molybdenum disulfide (0001) (R3m)/selenium(10-10) (P3_121) interface | r2SCAN+rVV10 | ideal work of separation: 0.264 J/m^2 | shortest interatomic distance across the interface: 3.25 Å | interface dipole Δ: 0.105 eV
indium(101) (I4/mmm)/nickel monosilicide (111) (Pnma) interface | r2SCAN+rVV10 | ideal work of separation: 2.32 J/m^2 | shortest interatomic distance across the interface: 2.61 Å | interfacial contact potential: -0.515 eV
cadmium cyanamide (01-12) (R-3m)/strontium manganite (100) (Pm-3m) interface | r2SCAN+rVV10 | ideal work of separation: 1.37 J/m^2 | shortest interatomic distance across the interface: 2.04 Å | interface dipole Δ: -1.74 eV
ruthenium aluminide (110) (Pm-3m)/titanium monoboride (001) (Pnma) interface, coincidence cell 3 | r2SCAN+rVV10 | ideal work of separation: 4.58 J/m^2 | shortest interatomic distance across the interface: 1.98 Å | interfacial contact potential: 1.26 eV